Q: What does r²SCAN give for the ZrFe3Si2(11-21) surface [P6/mmm, hexagonal]?
A: The surface energy σ is 2.17 J m⁻².

Q: What does r²SCAN give for the (110) surface of Cu2AlBS4 [I-4]?
A: The surface energy σ is 1.13 J m⁻².

Task: estimate the r2SCAN+rVV10 result for the In4As3Se(211) surface [I-42m, tetragonal].
Answer: surface energy σ 0.52 J m⁻²

Q: What does r²SCAN give for the V6Mo(02-21) surface [R-3, rhombohedral]?
A: The surface energy σ is 2.99 J m⁻².

Q: What does r2SCAN+rVV10 give for the Cs2Ga6Ge3Te14(10-10) surface [P-3m1, trigonal]?
A: The surface energy σ is 0.30 J m⁻².

Task: estimate the r2SCAN+rVV10 result for the (210) surface of half-Heusler TiPdSn [F-43m].
Answer: surface energy σ 1.95 J m⁻²

Q: What does r2SCAN+rVV10 give for the CaCuAl4(010) surface [Cmcm, orthorhombic]?
A: The surface energy σ is 1.21 J m⁻².

Task: estimate the r2SCAN+rVV10 result for the (100) surface of HgCd2Se2S [Cmc21].
Answer: surface energy σ 0.38 J m⁻²

Task: estimate the r²SCAN result for the Ho2AgO4(310) surface [Cmce, orthorhombic].
Answer: surface energy σ 1.29 J m⁻²

Task: estimate the r²SCAN result for the Ba2MgO3(10-1) surface [C2/c, monoclinic].
Answer: surface energy σ 0.70 J m⁻²

Task: estimate the r²SCAN result for the LiSmMo2O8(010) surface [P2/c, monoclinic].
Answer: surface energy σ 0.34 J m⁻²

Q: What does r2SCAN+rVV10 give for the PON(010) surface [Cc, monoclinic]?
A: The surface energy σ is 1.33 J m⁻².

Task: estimate the r²SCAN result for the (10-11) surface of SrFeIrO6 [P312] (remark: may be polar).
Answer: surface energy σ 0.88 J m⁻²

Q: What does r2SCAN+rVV10 give for the monazite-type SrSeO4(010) surface?
A: The surface energy σ is 0.51 J m⁻².

Q: What does r²SCAN give for the (331) surface of fluorite-type CoSi2 [Fm-3m] (no spin)?
A: The surface energy σ is 1.88 J m⁻².

Task: estimate the r²SCAN result for the Nb2PdAl3(20-21) surface [P63/mmc, hexagonal].
Answer: surface energy σ 2.19 J m⁻²

Task: estimate the r²SCAN result for the SrIn2S4(011) surface [Fddd, orthorhombic].
Answer: surface energy σ 0.38 J m⁻²

Q: What does r²SCAN give for the Y3Zn4Si4(011) surface [Immm, orthorhombic]?
A: The surface energy σ is 1.00 J m⁻².

Q: What does r²SCAN give for the TiMo7(211) surface [P4/mmm, tetragonal]?
A: The surface energy σ is 3.33 J m⁻².

Q: What does GGA-PBEsol give for the tetragonal PbTiO3(001) surface?
A: The surface energy σ is 0.65 J m⁻².

Q: What does r²SCAN give for the Sr6CdSn(BO3)6(02-21) surface [R-3, rhombohedral]?
A: The surface energy σ is 1.02 J m⁻².

Task: estimate the r2SCAN+rVV10 result for the CsSmCdSe3(041) surface [Cmcm, orthorhombic].
Answer: surface energy σ 0.48 J m⁻²

Q: What does r²SCAN give for the Sr2ScNbO6(112) surface [P21/c, monoclinic]?
A: The surface energy σ is 1.35 J m⁻².

Q: What does r²SCAN give for the ZnSnF4(10-1) surface [P-1, triclinic]?
A: The surface energy σ is 0.35 J m⁻².

Task: estimate the r²SCAN result for the TlBH4(111) surface [P42/nmc, tetragonal].
Answer: surface energy σ 0.11 J m⁻²

Q: What does r²SCAN give for the CuNbO3(110) surface [C2/m, monoclinic]?
A: The surface energy σ is 0.59 J m⁻².

Q: What does r²SCAN give for the Tm2Fe17C3(12-32) surface [R-3m, rhombohedral]?
A: The surface energy σ is 2.40 J m⁻².

Q: What does r²SCAN give for the (110) surface of Bi2Cu(SeO3)4 [P21/c] (remark: may be polar)?
A: The surface energy σ is 0.40 J m⁻².

Q: What does r²SCAN give for the Mn3Co4Ge(112) surface [I4/mmm, tetragonal]?
A: The surface energy σ is 2.17 J m⁻².

Q: What does r²SCAN give for the Sc2Hf2N3(31-1) surface [C2/m, monoclinic]?
A: The surface energy σ is 1.58 J m⁻².

Task: estimate the r²SCAN result for the Sr2Cu5Al5(011) surface [Amm2, orthorhombic].
Answer: surface energy σ 1.05 J m⁻²

Q: What does r2SCAN+rVV10 give for the YMoB4(211) surface [Pbam, orthorhombic]?
A: The surface energy σ is 2.75 J m⁻².